According to r2SCAN + spin-orbit coupling, electrons in SnZnF₄ (P1̄) has a Seebeck coefficient at 900 K and a carrier concentration of 1e+18 cm⁻³ of -597 μV K⁻¹, a Seebeck coefficient at 900 K and a carrier concentration of 1e+19 cm⁻³ of -400 μV K⁻¹, a Seebeck coefficient at 900 K and a carrier concentration of 1e+20 cm⁻³ of -211 μV K⁻¹ and a Seebeck coefficient at 900 K and a carrier concentration of 1e+21 cm⁻³ of -93 μV K⁻¹.
At the r2SCAN+U level, LiMnF4·H2O (Pnma) shows a vib. free energy (50 K) of 114 meV per atom, a vib. free energy (100 K) of 113 meV per atom, a vib. free energy (200 K) of 104 meV per atom, a vib. free energy (298 K) of 88 meV per atom, a vib. free energy (600 K) of 5 meV per atom and a vib. free energy (1000 K) of -156 meV per atom.
At the r2SCAN + spin-orbit coupling level, electrons in KZn₂BO₃Br₂ (R32) shows a Seebeck coefficient at 300 K and a carrier concentration of 1e+18 cm⁻³ of -389 μV K⁻¹, a Seebeck coefficient at 300 K and a carrier concentration of 1e+19 cm⁻³ of -200 μV K⁻¹ and a Seebeck coefficient at 300 K and a carrier concentration of 1e+20 cm⁻³ of -62 μV K⁻¹.
At the r²SCAN level, SnIn₂TeO₈ (Cmmm) (300 K) shows a cutoff frequency for 50% of the phonon heat transport in 100 nm grains of 114 cm⁻¹ and a cutoff frequency for 90% of the phonon heat transport in 100 nm grains of 242 cm⁻¹.
According to r²SCAN, indium tantalate (Pnc2) (300 K) has an a-axis lattice thermal conductivity of a single 100 nm grain of 7.4 W m-1 K-1, a lattice thermal conductivity κL of an individual 100 nm crystallite along the b axis of 6.3 W m-1 K-1 and a c-axis lattice thermal conductivity of a single 100 nm grain of 5.3 W m-1 K-1.
According to r²SCAN, calcium metagermanate (C2/c) has a mass-specific isochoric heat capacity at 298 K of 0.583 kJ/(kg K).
According to HSE06 + spin-orbit coupling, Al₄CoLa (Pmma) has an undoped conductivity σ along lattice vector a divided by scattering time τ at 300 K of 53 ×10¹⁸ per Ω m s, an undoped conductivity σ along lattice vector a divided by scattering time τ at 600 K of 62 ×10¹⁸ per Ω m s, an undoped conductivity σ along lattice vector a divided by scattering time τ at 900 K of 72 ×10¹⁸ per Ω m s, an intrinsic σ/τ along b at 300 K of 44 ×10¹⁸ per Ω m s, an intrinsic σ/τ along b at 600 K of 50 ×10¹⁸ per Ω m s and an intrinsic σ/τ along b at 900 K of 59 ×10¹⁸ per Ω m s.
According to r²SCAN, HfNH (F-43m) (at 600 K) has a 3rd-order/2nd-order force ratio in percent for thermal displacements with classical statistics of 23, a four-phonon percentage of the total scattering rate of heat-carrying phonons of 14 and a percentage of κ_lat carried by phonon coherences of 2.